formula; space group; system; method; remark; result; expt.
ordered Sn0.875Si0.125O2; #5; -; r2SCANh; -; "mass per unit volume 6.91 g/cm³; E_hull (compound itself excluded from the hull) 86 meV/atom"; -
orthorhombic AlGdO3; -; -; r2SCAN; -; "equilibrium crystal shape (ECS) elongation 1.05; ECS flatness 1.047; average surface energy of the equilibrium crystal shape 1.64 J m⁻²; energy of formation for a particle 5 nanometres in size -3.440 eV atom⁻¹"; -
weberite-type U2Ba2O7 (001); -; -; r2SCAN; with the H2O and NH3 split; H2O adsorption energy minus NH3 adsorption energy on a metal/metalloid cation -0.75 eV; -
HfVGe; P4/nmm; (110) surface; PBEsol; -; specific surface energy 2.4 J m⁻²; -
Ta4Sr5O15; #165; -; HSE06; -; "calculated smallest direct band-gap energy Eg,dir 4.67 eV; calculated Eg^SOC 4.57 eV"; Ta4Sr5O15 (hexagonal, P-3m1): band gap = 4.75 eV (powder)
AlCsS3; #14; -; r2SCAN+rVV10; -; formation energy from the elements -1.2 eV atom⁻¹; -
Mn2Na4Si3O10 (001); #15; -; r2SCAN+U; -; IP 4.3 eV; -
Th3AsN3; #148; -; HSE06; -; calculated band gap 1.0 eV; -
PbHf3N; #63; -; r2SCAN; -; magnetization M 0.0 μB per atom; -
InYS3; #62; -; r2SCAN; -; magnetization M 0.0 μB per atom; -
AlCuGeSe4; #82; -; B3LYP; -; calculated band gap 2.3 eV; AlCuGeSe4 (tetragonal): band gap = 2.25 eV
Ta3TeI4Br3; #156; -; HSE06+D3; -; volume 28 Å³/atom; -
TiGeO4; #109; -; r2SCAN+rVV10; -; "mass per unit volume 5.20 g/cm³; E_hull (compound itself excluded from the hull) 48 meV/atom; atomisation energy per atom 5.99 eV atom⁻¹"; -
rock-salt MgC; -; -; r2SCAN; -; magnetization M 0.0 μB per atom; -
GeSeS; I212121; -; HSE06; -; "calculated smallest direct band-gap energy Eg,dir 2.99 eV; calculated Eg^SOC 2.84 eV"; -
Nd5Te7 (101); #12; -; r2SCAN+rVV10; -; vacuum work function 4.2 eV; -